Simulation summary

tetragonal ZrTa (space group P4/nmm, no. 129) was studied in PBEsol, where its magnetization M equals 0.00 Bohr magnetons per atom.
rocksalt SrO was studied in r2SCAN+rVV10, where its magnetization M equals 0.00 Bohr magnetons per atom.
Cs3Tl(TeO3)2 (space group P-3) was studied in HSE06, where its magnetization M equals 0.00 Bohr magnetons per atom.
Hf3O4F4 (space group Cmmm) was studied in HSE06, where its magnetization M equals 0.00 Bohr magnetons per atom.
Within r2SCAN, orthorhombic SrPtAl2 (space group Cmcm, no. 63) is found to have a magnetization M of 0.00 Bohr magnetons per atom.
rhombohedral Li2BC (space group R-3m, no. 166) was studied in r2SCAN, where its magnetization M equals 0.00 Bohr magnetons per atom.
Within r2SCAN, orthorhombic Ca2ErGa3 (space group Cmcm, no. 63) (remark: 4f moments left out) is found to have a magnetization M of 0.00 Bohr magnetons per atom.
Within rev-vdW-DF2, monoclinic NaH2Se(SeH) (space group P21, no. 4) is found to have a magnetization M of 0.00 Bohr magnetons per atom.
Within r2SCAN, HoCO2N (space group Cc) (remark: 4f moments left out) is found to have a magnetization M of 0.00 Bohr magnetons per atom.
Within r2SCAN, cubic CsSnCl3 (space group Pm-3m) is found to have a magnetization M of 0.00 Bohr magnetons per atom.
tetragonal LiIn3 (space group I4/mmm, no. 139) was studied in r2SCAN, where its magnetization M equals 0.00 Bohr magnetons per atom.
tetragonal LaOCl was studied in optB86b-vdW, where its magnetization M equals 0.00 Bohr magnetons per atom.
orthorhombic Sc2ZrO5 (space group Cmcm, no. 63) was studied in r2SCAN, where its magnetization M equals 0.00 Bohr magnetons per atom.
tetragonal CeThO4 (space group P4/mmm, no. 123) was studied in r2SCAN+D4, where its magnetization M equals 0.00 Bohr magnetons per atom.
rhombohedral LaPaO4 (space group R-3m, no. 166) was studied in r2SCAN+rVV10, where its magnetization M equals 0.00 Bohr magnetons per atom.
cubic LiNbPtZn (space group F-43m, no. 216) was studied in PBE, where its magnetization M equals 0.00 Bohr magnetons per atom.
Within r2SCAN+rVV10, monoclinic NaTaSeF4 (space group Pm, no. 6) is found to have a magnetization M of 0.00 Bohr magnetons per atom.
Within PBE, θ-CuAl2 (space group I4/mcm, no. 140) is found to have a magnetization M of 0.00 Bohr magnetons per atom.
MoSi (space group P4/nmm) was studied in PBEsol, where its magnetization M equals 0.00 Bohr magnetons per atom.
Within r2SCAN, ZrIrSi (space group Pnma) is found to have a magnetization M of 0.00 Bohr magnetons per atom.
orthorhombic K2CuVS4 (space group Fddd, no. 70) was studied in r2SCAN, where its magnetization M equals 0.00 Bohr magnetons per atom.
rhombohedral HfSeS (space group R3m, no. 160) was studied in r2SCAN+D4, where its magnetization M equals 0.00 Bohr magnetons per atom.
hexagonal Ni3Pd3Si2P (space group P-62m, no. 189) was studied in LDA, where its magnetization M equals 0.00 Bohr magnetons per atom.
cubic Pd16S7 (space group I-43m, no. 217) was studied in r2SCAN, where its magnetization M equals 0.00 Bohr magnetons per atom.
orthorhombic NaHfF5 (space group Pnma, no. 62) was studied in r2SCAN, where its magnetization M equals 0.00 Bohr magnetons per atom.
Within PBEsol, TiNbRu2 (space group R-3m) is found to have a magnetization M of 0.00 Bohr magnetons per atom.
rhombohedral SmTaC2 (space group R-3m, no. 166) was studied in r2SCAN (remark: 4f moments left out), where its magnetization M equals 0.00 Bohr magnetons per atom.
Within r2SCAN, orthorhombic La3CoN (space group Pnma, no. 62) is found to have a magnetization M of 0.00 Bohr magnetons per atom.
orthorhombic Li2PbSiO4 (space group Pmn21, no. 31) was studied in r2SCAN, where its magnetization M equals 0.00 Bohr magnetons per atom.
Within r2SCAN+rVV10, monoclinic Ra5Ba3Te8I8 (space group Cm, no. 8) is found to have a magnetization M of 0.00 Bohr magnetons per atom.
Within r2SCAN+rVV10, tetragonal BeInAlTe4 (space group I-4, no. 82) is found to have a magnetization M of 0.00 Bohr magnetons per atom.
Within r2SCAN, orthorhombic Sr2LaAlO5 (space group Pna21, no. 33) is found to have a magnetization M of 0.00 Bohr magnetons per atom.